Computed values

Pd2CuZn3 (P-3m1); r2SCAN; colour CIELAB (L*) 87; colour CIELAB (a*) 5; colour CIELAB (b*) 23; colour CIELAB (C*) 24
alpha-tin monoselenide; r²SCAN+rVV10; elastic constant (C11) 56.2 GPa; elastic constant (C12) 12.4 GPa; elastic constant (C13) 17.1 GPa; elastic constant (C22) 76.5 GPa; elastic constant (C23) 31.5 GPa; elastic constant (C33) 34.2 GPa
Nd2Rh2In (P4/mbm); r2SCAN; plasma frequency 3.13 eV; rms Fermi velocity 3.73 ×10⁵ m/s; resistivity times mean free path 20.2 ×10⁻¹⁶ Ω m²; lowest plasma frequency 2.55 eV; highest plasma frequency 4.05 eV; resistivity times mean free path along best axis 12.7 ×10⁻¹⁶ Ω m²
MgSn(SO4)3 (R3c); r²SCAN with spin–orbit coupling; valence spin splitting 0.00 meV; conduction spin splitting 0.00 meV
Ca2Fe(BO3)2 (P-1); r²SCAN+U; elastic constant (C45) 10.7 GPa; elastic constant (C46) 6.8 GPa; elastic constant (C56) 5.0 GPa
K4CuAgAs2 (C2/m); r²SCAN with spin–orbit coupling; valence spin splitting 0.00 meV; valence spin splitting coefficient α 0.00 eV Å; conduction spin splitting 0.00 meV; conduction spin splitting coefficient α 0.00 eV Å
Li4TiSnO6 (C2); r2SCAN; electrons per atom (filled shells, O 2p) 5.1; band centre from the valence band top (filled shells, O 2p) -1.73 eV
Y4CoSe2S (P2/m); r2SCAN; electrons per atom (filled shells, S 3p) 4.7; band centre from the Fermi level (filled shells, S 3p) -5.12 eV
ordered Sr0.5Ca0.5Au5 (Pmmm); r2SCAN; elastic constant (C44) 28.3 GPa; elastic constant (C55) 21.4 GPa; elastic constant (C66) 22.8 GPa
Co3MnO8 (P63mc); r²SCAN+U; bulk modulus 160 GPa
Sr3Cu11 (Immm); r2SCAN; states at the Fermi level 0.34 per eV per atom
La12Cu5In (Immm); r2SCAN; volume 30 Å³ per atom
La2IrPd3Sb4 (P-4m2), Mössbauer signal from 121Sb nuclei; r2SCAN; mean isomer shift against InSb 0.79 mm/s
C11H12O4 (P-1); r²SCAN+rVV10; electron mass (at 20° from the normal to the ab plane) 6.0 m_e; electron mass (at 8° from [1−10]) 16 m_e; electron mass (at 21° from [11−1]) 39 m_e
Mg4Pd3Cu (R-3m); r2SCAN; states at the Fermi level per eV per atom of its element (Pd 4d) 0.16; states at the Fermi level per eV per atom of its element (Cu 3d) 0.074
Sr2ZnAl2 (Immm); r2SCAN; quadrupole coupling size (Zn) 11.2 MHz; highest NQR line (Zn) 3.35 MHz; field gradient Vzz (Al) 0.99 ×10²¹ V/m²; field gradient's asymmetry (Al) 0.12; quadrupole coupling size (Al) 3.53 MHz; highest NQR line (Al) 1.06 MHz